DFT results

| Crystal | Symmetry | Method | Adsorption energy of whole CH4 in r2SCAN [eV] |
|---|---|---|---|
| (001)-oriented BiPbNi2Y2 surface | No. 115 | r²SCAN | -0.17 |